Simulation summary

B2 AuCd (space group No. 221) / r2SCAN / solar absorptivity of a planar surface: 16 % / plasmonic quality factor −ε_1/ε_2 at 555 nm: 1.03 / spectral reflectance at 555 nm: 76 % / visible light transmission (VLT) at 10 nm film thickness: 20 % / absolute reflectance anisotropy between polarizations at 555 nm: 0 points
CaCd2 (space group No. 227) / r2SCAN / solar absorptivity of a planar surface: 23 % / plasmonic quality factor −ε_1/ε_2 at 250 nm: 0.80 / spectral reflectance at 250 nm: 53 % / visible light transmission (VLT) at 10 nm film thickness: 38 % / absolute reflectance anisotropy between polarizations at 250 nm: 0 points
OsO2Cl (space group No. 123) / r2SCAN / solar absorptivity of a planar surface: 20 % / visible light transmission (VLT) at 20 nm film thickness: 41 %
SrIn2Sn (space group No. 123) / r2SCAN / solar absorptivity of a planar surface: 20 % / plasmonic quality factor −ε_1/ε_2 at 300 nm: 1.16 / spectral reflectance at 300 nm: 58 % / visible light transmission (VLT) at 10 nm film thickness: 25 %
YBiTe2 (space group No. 63) / r2SCAN / solar absorptivity of a planar surface: 49 % / plasmonic quality factor −ε_1/ε_2 at 633 nm: 0.00 / spectral reflectance at 633 nm: 51 % / absolute reflectance anisotropy between polarizations at 633 nm: 18 points
TaW4SiB2 (space group No. 140) / r2SCAN / solar absorptivity of a planar surface: 36 % / plasmonic quality factor −ε_1/ε_2 at 633 nm: 0.20 / spectral reflectance at 633 nm: 54 % / visible light transmission (VLT) at 10 nm film thickness: 30 % / absolute reflectance anisotropy between polarizations at 633 nm: 14 points / plasma frequency anisotropy ω_p,mid/ω_p,max along the principal axes: 0.96
BiTe (space group P-3m1), wavelength: 250, thickness: 10 / PBEsol / solar absorptivity of a planar surface: 26 % / visible light transmission (VLT) at 10 nm film thickness: 9 % / energy width of the hyperbolic regime: 0.00 eV / absolute reflectance anisotropy between polarizations at 250 nm: 19 points
PtCdSn (space group No. 62) / r2SCAN / solar absorptivity of a planar surface: 36 % / plasmonic quality factor −ε_1/ε_2 at 633 nm: 0.16 / spectral reflectance at 633 nm: 61 % / visible light transmission (VLT) at 10 nm film thickness: 19 % / absolute reflectance anisotropy between polarizations at 633 nm: 10 points / plasma frequency anisotropy ω_p,mid/ω_p,max along the principal axes: 0.84